Computed values

crystal & space group & case & method & remark & result \\
\hline
theta-tantalum(III) nitride & - & titanium dopant on a tantalum site, 1 of 18 replaced & r2SCAN+SOC & doubtful: it includes the strain energy of another functional's geometry & substitution energy -0.56 eV \\
CuBSSe & Cc & - & r2SCAN+SOC & - & hole mass (harmonic mean over directions) 0.424 m_e \\
In$_{4}$NP$_{2}$As & Pmm2 & neutral hydrogen in an interstitial position, supercell size: 32 atoms, reference: pure elements & PET-OMat-S (machine-learned potential) & - & formation energy -0.04 eV \\
Bi$_{2}$Se$_{2}$Te & R3m & 2D sheet, 1L & r2SCAN+D4 & doubtful & ionization potential 5.64 eV \\
Sc4Rh2CuZn & R-3m & (10-10) surface, 5.3 Å film & DFT (PBEsol) & - & density of states within about 0.2 eV of the Fermi level 0.896 states/eV per atom \\
Zn$_{12}$CoMg & C2/m & - & DFT (r2SCAN) & - & volume 14.2 Å³/atom \\
MgTiCuIn & P4mm & - & PET-OMat-S (machine-learned potential) & - & elastic constant C44 48.07 GPa; Poisson's ratio (Hill average) 0.277; longitudinal speed of sound in a polycrystal 4.702 km/s; transverse speed of sound in a polycrystal 2.613 km/s; elastic Debye temperature 331.3 K \\
L11 PtCu & R-3m & Sn substituting for Pt, 12.5% Sn & DFT (PBEsol) & - & density of states within about 0.4 eV of the Fermi level 0.388 states/eV per atom \\